Computed values

[r²SCAN+U] delafossite CuAlO2 in R-3m, temperature: 300: relative weight of four-phonon processes in the scattering of heat-conducting phonons at 300 K (r2SCAN+U Boltzmann transport) = 10.0 %, phonon mean free path at 50% cumulative lattice thermal conductivity at 300 K (BTE, r2SCAN+U) = 71.6 nm, Δκ_lat/κ_lat on full isotopic enrichment of every element (r2SCAN+U, 300 K) = 1.5 %
[r²SCAN+U] Lu2MoO6 in P321: volumetric mass density = 7.83 g/cm^3, energy relative to competing phases = 38 meV per atom